{"compound": "(011)-oriented orthorhombic ScHf₂NiIr₂Al₃ surface", "space_group": "Amm2, orthorhombic", "system": "terminated by Ir over Sc", "method": "DFT (r2SCAN)", "work function φ [eV]": 3.67}